Computed values

ωB97M-V/SMD//B3LYP-D4 with 12 explicit outer waters gives the aqueous equilibrium [ReO3(OH)(H2O)] + C2H4O2 ⇌ [ReO3(C2H4O2)(OH)] + H2O (ligand, in any protonation state: acetate) (remark: not checked against measurements, and ωB97M-V/SMD's mean absolute error on binding constants is 2.5 log units; a species may have a lower form) a log10 of the equilibrium constant at 25 °C of -1.7 and a standard Gibbs energy of reaction at 25 °C of 9.5 kJ/mol.

PBE0-D3(BJ)//ωB97X-D3(BJ) gives the gas-phase dissociative ionization e⁻ + As(NHMe)3 → As(NHMe)2 + NHMe⁺ (rearranged) + 2 e⁻ (remark: not checked against measurements) a thermochemical threshold energy at 0 K of 8.73 eV.

HSE06-D3(BJ)//r²SCAN+rVV10 predicts that the ligand transfer F* + HCl → Cl* + HF, which hands Cl to a top Sn atom (originally bonded to 6 F) on SnF<sub>4</sub>(001) surface (1.65 nm^2 surface supercell) (remark: not checked against measurements) has an adsorption energy before reaction (negative if bound) of -0.21 eV and a reaction energy (from the separated reactants to the separated products) of -0.43 eV.

DD-PBE0 on HSE06 geometries predicts that a complex of a fluorine-for-oxygen substitution and a titanium-for-hafnium substitution in baddeleyite-type HfO<sub>2</sub> (charge 0, spin 1/2, on the O site with 3 Hf at a mean 2.08 Å, about C1 symmetry, nucleus: Hf with 7 O at 2.04 to 2.25 Å, 3.32 Å from the atom with the most spin) (remark: hardly checked against measurements for such a metal; the isotropic part lacks core polarization) has an isotropic ¹⁷⁷Hf hyperfine coupling a of 6.08 MHz and an axial ¹⁷⁷Hf hyperfine coupling b (A∥ = a + 2b) of 0.26 MHz.

RPBE gives Mn diffusion along the Σ19 (331)[1-10] symmetric tilt grain boundary in fcc Cu (remark: the same calculation in r2SCAN missed its lab check) an energy of the substitutional Mn above the most stable state of Mn there of 0.00 eV, an energy of the pair of substitutional Mn and a vacancy on Cu sites above the most stable state of Mn there of 0.43 eV and an energy of the Mn interstitial or interstitialcy above the most stable state of Mn there of 0.65 eV.

hybrid DFT (HSE06) predicts that a complex of a zinc-for-aluminum substitution and a zinc-for-aluminum substitution in AlN (charge-state-specific ground-state geometry) (remark: not checked against measurements) has a lowest principal value of the elastic dipole (positive if it expands the crystal) (charge 0) of 5.0 eV, a middle principal value of the elastic dipole (positive if it expands the crystal) (charge 0) of 14.3 eV and a highest principal value of the elastic dipole (positive if it expands the crystal) (charge 0) of 15.1 eV.

r²SCAN+rVV10 predicts that the band of the O-H stretch of hydrogen-bonded OH bonded to Si (2 modes per cell) at the reacting site after the step O-H* + MoO2Cl2 → O-MoO2Cl* + HCl on OH-functionalized Si(111) surface with one group bonded to each top-layer Si (supercell cross-section 1.2 nm²) (remark: an idealized termination; the product may have lower forms) has a mean length of the stretching bonds of 0.971 Å, a Cartesian force constant between the bond's two atoms (along the bond) of 44.6 eV/Å² and a hydrogen-bond length from H to O of 1.89 Å.

PBEsol on r²SCAN geometries predicts that La_Ta in a-Ta<sub>4</sub>N (averaged over the different sites) (remark: not checked against measurements; a learned potential made the glass; only 1 site gave a value; sites were chosen for an easy hop of the host's atom) has a binding energy to a neighbouring Ta vacancy (positive if they attract) of -0.10 eV, a barrier to hop into a neighbouring Ta vacancy of 0.11 eV and an activation energy of the vacancy hop relative to Ta's own (barrier difference less binding) of -1.26 eV.

r²SCAN on r²SCAN+rVV10 geometries gives the adsorbed product of the step Ti(NMe2)4 → Ti(NMe2)3* + NMe2* on clean InP(110) slab (surface coverage 0.68 nm⁻²) (remark: the product may have lower forms) a shift of the vacuum level by the adsorbate (relative to the adsorbate-free surface) of -1.10 eV.

binary-encounter-Bethe (BEB) theory on G0W0 levels//ωB97X-D3(BJ) predicts that gaseous GaMe2(NiPr2) (name: (diisopropylamido)dimethylgallium) (remark: not checked against measurements) has an electron-impact ionization rate coefficient (Maxwellian electrons, kT = 2 eV) of 8.3e-16 m³/s, an electron-impact ionization rate coefficient (Maxwellian electrons, kT = 3 eV) of 6.3e-15 m³/s, an electron-impact ionization rate coefficient (Maxwellian electrons, kT = 5 eV) of 4e-14 m³/s and an electron-impact ionization rate coefficient (Maxwellian electrons, kT = 10 eV) of 2.1e-13 m³/s.

DD-r²SCAN gives a complex of a carbon-for-oxygen substitution and a niobium-for-zirconium substitution in m-ZrO<sub>2</sub> (charge-state-specific ground-state geometry) (remark: not checked against measurements) a relaxation volume (charge -1, Fermi level at the valence band top) of 3.0 Å³, a relaxation volume (charge -1, Fermi level at the conduction band bottom) of 2.7 Å³, a slope of the formation energy with tensile biaxial strain in the (001) plane (charge -1, Fermi level at the valence band top) of -17 meV/% and a slope of the formation energy with tensile strain under uniaxial stress along [100] (charge -1, Fermi level at the valence band top) of -53 meV/%.

B3LYP-D4/C-PCM predicts that aqueous-phase GaCl<sub>2</sub>(H<sub>2</sub>O)-OGa(OH)<sub>2</sub>(H<sub>2</sub>O) (bond at the dash intact, prior to any attack) has a Ga-O distance (bond to the leaving group) of 1.914 Å.